Simulation summary

Calculations on ordered GeSe0.5S0.5 [Cm, No. 8] with HSE06 (remark: doubtful: it includes the strain energy of another functional's geometry) yield a mixing energy relative to GeSe and GeS in the R-3m structure of 1.302 meV atom⁻¹.